Simulation summary

At the LDA level, triclinic CuWO4 (remark: doubtful) shows an enthalpy of formation of -2.01 eV per atom. In experiments on CuWO4 (P-1), the formation enthalpy is -1105 kJ/mol (298 K).
At the SevenNet-l3i5 (machine-learned potential) level, Mn3ISn2N (R3m) (remark: doubtful: it relaxed to a cell whose proportions differ from the given one's by over 8%) shows an enthalpy of formation of 0.04 eV per atom.
At the optB88-vdW level, orthorhombic TiVO4 (Cmmm, orthorhombic) (remark: doubtful: it includes the strain energy of another functional's geometry) shows an enthalpy of formation of -3.02 eV per atom.
According to MACE-MPA-0 (machine-learned potential), orthorhombic BeHg3S3Te (Pmm2, orthorhombic) has an enthalpy of formation of -0.01 eV per atom.
At the MS2 level, orthorhombic TiOS (Cmmm, orthorhombic) (remark: doubtful: it includes the strain energy of another functional's geometry) shows an enthalpy of formation of -2.14 eV per atom.
According to MS2, monoclinic Ga4B3P7 (Cm, monoclinic) (remark: doubtful: it includes the strain energy of another functional's geometry) has an enthalpy of formation of -0.28 eV per atom.
According to PBE+U, hexagonal Ba2SrCo3O6 (P6322, hexagonal) has an enthalpy of formation of -2.02 eV per atom.
At the PET-OMat-S (machine-learned potential) level, VPt2Si3 (Pmc21) shows an enthalpy of formation of -0.59 eV per atom.